Simulation summary

Fm-3m Cu(111) on F-43m GaSb(111)B, fit 3
functional: r²SCAN+rVV10
shortest interatomic distance across the interface: 2.44 angstrom
interfacial dipole energy: -0.0715 eV

Ni(111) in contact with LiF(001)
functional: r²SCAN+rVV10
separation between the metal and substrate slabs: 2.60 angstrom

Fm-3m Pd(111) on F-43m BeSe(111)A
functional: r²SCAN+rVV10
remark: this method failed a lab check: work of separation
ideal work of separation (W_sep): 1.53 J m-2

cubic CsF(100) on a hexagonal YCuO2(11-22) substrate
functional: r²SCAN+rVV10 with HSE06 band edges
valence-band edge of CsF above that of YCuO2: -3.93 eV
conduction-band edge of CsF above that of YCuO2: -0.513 eV

P63mc CdBr2(0001) [4H polytype] on R-3m RbHoSe2(0001)
functional: r²SCAN+rVV10
ideal work of separation (W_sep): 0.253 J m-2
shortest interatomic distance across the interface: 3.59 angstrom
interfacial dipole energy: 2.53 eV

film of hexagonal Co(0001) on rhombohedral B(10-11)
functional: r²SCAN+rVV10 with HSE06 band edges
remark: this method failed a lab check: a barrier's change between two metals on one substrate
electron barrier height: 1.57 eV
hole barrier height: 0.483 eV

graphite/1L SnS contact
functional: r²SCAN+rVV10 with HSE06 band edges
remark: this method failed a lab check: a barrier's change between two contacts, against spectra
electron barrier height: 1.79 eV
hole barrier height: 0.349 eV

Fm-3m CaF2(111) on P-3m1 SrMg2As2(0001)
functional: r²SCAN+rVV10 with HSE06 band edges
valence-band edge of CaF2 above that of SrMg2As2: -6.44 eV
conduction-band edge of CaF2 above that of SrMg2As2: 1.20 eV

cubic NaF(100)/cubic PbTe(100) interface, coincidence cell 2
functional: r²SCAN+rVV10
ideal work of separation (W_sep): 0.257 J m-2
shortest interatomic distance across the interface: 2.92 angstrom
interfacial dipole energy: -0.606 eV

cubic CdF2(111) on a monoclinic BiO2(111) substrate
functional: r²SCAN+rVV10 with HSE06 band edges
valence-band edge of CdF2 above that of BiO2: -1.64 eV
conduction-band edge of CdF2 above that of BiO2: 1.28 eV

I4/mmm In(101) on P-31m InSiTe3(0001)
functional: r²SCAN+rVV10 with HSE06 band edges
remark: this method failed a lab check: a barrier's change between two metals on one substrate
electron barrier height: 0.112 eV
hole barrier height: 0.761 eV

cubic LiCl(100) on an orthorhombic LaBO3(101) substrate
functional: r²SCAN+rVV10 with HSE06 band edges
valence-band edge of LiCl above that of LaBO3: -0.272 eV
conduction-band edge of LiCl above that of LaBO3: 0.888 eV

Fm-3m BaF2(110) on R3c Ag3AsS3(11-20)
functional: r²SCAN+rVV10
ideal work of separation (W_sep): 0.389 J m-2
shortest interatomic distance across the interface: 2.33 angstrom
interfacial dipole energy: -1.36 eV

Hf2Te (C2/m, no. 12)
functional: r²SCAN
volume per atom: 24.1 Å³ per atom

tetragonal PrOCl(001) on an orthorhombic CsPbBr3(010) substrate
functional: r²SCAN+rVV10 with HSE06 band edges
remark: 4f levels left out
valence-band edge of PrOCl above that of CsPbBr3: -1.72 eV
conduction-band edge of PrOCl above that of CsPbBr3: 2.51 eV

film of cubic ScPt3(100) on cubic CaS(100)
functional: r²SCAN+rVV10 with HSE06 band edges
remark: this method failed a lab check: a barrier's change between two metals on one substrate
electron barrier height: 1.36 eV
hole barrier height: 2.04 eV

bilayer Mg3Si2O5(OH)4 (group 185)
functional: r²SCAN+rVV10
remark: this method failed a lab check: normal stiffness
normal stiffness: 77.3 GPa/nm

Si0.875Sn0.125/Si on Si(001)
functional: HSE06 with spin–orbit coupling
conduction-band edge of Si above that of Si0.875Sn0.125: 0.0326 eV
valence-band edge of Si0.875Sn0.125 above that of Si: 0.490 eV
theoretical band gap of Si0.875Sn0.125: 0.600 eV
theoretical band gap of Si: 1.12 eV

Ti6IrGa (Pm-3, no. 200)
functional: PBEsol
ΔH_f: -0.45 eV per atom

Gd3Si5 deposited on InGaP2(110)
functional: r²SCAN
interface energy per unit area: -0.111 J m-2

Ta4CN (P21/c, no. 14)
functional: r²SCAN+rVV10
r2SCAN+rVV10 work of adhesion W_ad with Cu(111): 3.25 J m-2
r2SCAN+rVV10 interfacial energy with Cu(111): 1.68 J m-2
wetting ratio with the copper (111) surface calculated using r2SCAN with the rVV10 van der Waals correction: 0.87

orthorhombic Si2N2O(110)/tetragonal Ba2ZrS4(001) interface
functional: r²SCAN+rVV10
ideal work of separation (W_sep): 2.00 J m-2
shortest interatomic distance across the interface: 2.12 angstrom
interfacial dipole energy: 2.19 eV

InxGa1−xP (x = 0.3125)/ZnxCd1−xSe (x = 0.75), (110) orientation, at the in-plane lattice constant of Ge
functional: HSE06 with spin–orbit coupling
valence-band edge of In0.3125Ga0.6875P above that of Zn0.75Cd0.25Se: 0.387 eV
theoretical band gap of In0.3125Ga0.6875P: 1.93 eV
theoretical band gap of Zn0.75Cd0.25Se: 1.98 eV

P-3m1 MgCl2(0001) on P63mc GaN(10-10)
functional: r²SCAN+rVV10
ideal work of separation (W_sep): 0.290 J m-2
shortest interatomic distance across the interface: 3.32 angstrom
interfacial dipole energy: -0.255 eV

cubic Co(111)/cubic Cu(111) interface
functional: r²SCAN+rVV10
ideal work of separation (W_sep): 4.17 J m-2
shortest interatomic distance across the interface: 2.52 angstrom
Φ(Co) − Φ(Cu): 0.169 eV

YGa2 (P42/mmc, no. 131)
functional: r²SCAN
energy liberated by reaction with solid Al: 0.00 eV per Al atom
first-stage gravimetric Al uptake capacity: 0.0 %

GaAs1−xSbx (x = 0.75)/AlAs, (001) orientation, at the in-plane lattice constant of In0.9375Al0.0625P
functional: HSE06 with spin–orbit coupling
conduction-band edge of AlAs above that of GaAs0.25Sb0.75: -0.0952 eV
valence-band edge of GaAs0.25Sb0.75 above that of AlAs: 1.12 eV
theoretical band gap of GaAs0.25Sb0.75: 0.651 eV
theoretical band gap of AlAs: 1.68 eV

trigonal CaO2H2(0001) on a trigonal SrMg2N2(0001) substrate
functional: r²SCAN+rVV10 with HSE06 band edges
valence-band edge of CaO2H2 above that of SrMg2N2: -2.39 eV
conduction-band edge of CaO2H2 above that of SrMg2N2: 0.806 eV

bilayer with Bi2Se3 on top of WSi2N4
functional: r²SCAN+rVV10
E_bind: 16.1 meV/Å²
separation between the two sheets: 3.39 angstrom
interface dipole potential step: 0.123 eV

In0.3125Ga0.6875As0.6875P0.3125/InxAl1−xP (x = 0.4375), (001) orientation, at the in-plane lattice constant of GaAs
functional: HSE06 with spin–orbit coupling
conduction-band edge of In0.4375Al0.5625P above that of In0.3125Ga0.6875As0.6875P0.3125: 0.172 eV
valence-band edge of In0.3125Ga0.6875As0.6875P0.3125 above that of In0.4375Al0.5625P: 0.760 eV
theoretical band gap of In0.3125Ga0.6875As0.6875P0.3125: 1.24 eV
theoretical band gap of In0.4375Al0.5625P: 2.18 eV

bilayer with MoSe2 on top of HfSeS
functional: r²SCAN+rVV10
E_bind: 15.4 meV/Å²
separation between the two sheets: 3.43 angstrom
interface dipole potential step: -0.0327 eV

film of cubic SrHg(111) on monoclinic ScAl3N4(010) [wurtzite (11-20)]
functional: r²SCAN+rVV10 with HSE06 band edges
remark: this method failed a lab check: a barrier's change between two metals on one substrate
electron barrier height: 2.06 eV
hole barrier height: 2.98 eV